Calculated properties

Ca₂P (space group I4/mmm) by r2SCAN+rVV10 => solar absorptance αs (opaque) 72 %, fraction of daylight transmitted by a 10-nm-thick film 66 %, hyperbolic bandwidth 0.00 eV, interband ε2 averaged over 800–2500 nm 2.9